anatase polymorph of TiO<sub>2</sub> with 2 In and 1 W incorporated substitutionally at Ti sites for every 16 formula units, lowest arrangement found, stress-free, space group C2, the ideal anatase cell's axes a ≤ b
functional: PBEsol on r2SCAN+rVV10 geometries
remark: not checked against measurements
mean Z*<sub>aa</sub>(Ti): 6.36 e
average Born effective charge of Ti along the b axis: 6.36 e
mean Born effective charge Z*<sub>cc</sub> of Ti: 5.37 e
mean Z*<sub>aa</sub>(In): 3.92 e
average Born effective charge of In along the b axis: 3.92 e
mean Born effective charge Z*<sub>cc</sub> of In: 3.92 e

anatase polymorph of TiO<sub>2</sub> with 1 B and 1 Ta incorporated substitutionally at Ti sites for every 16 formula units, lowest arrangement found, stress-free, space group P1, the ideal anatase cell's axes a ≤ b
functional: PBEsol on r2SCAN+rVV10 geometries
remark: not checked against measurements
mean Z*<sub>aa</sub>(Ti): 6.23 e
average Born effective charge of Ti along the b axis: 6.38 e
mean Born effective charge Z*<sub>cc</sub> of Ti: 5.59 e
mean Z*<sub>aa</sub>(Ta): 6.87 e
average Born effective charge of Ta along the b axis: 8.38 e
mean Born effective charge Z*<sub>cc</sub> of Ta: 6.55 e